First-principles data

Q: What does r2SCAN give for V2Fe5 (space group I4/mmm)?
A: The average volume per atom is 12.1 Å3/atom.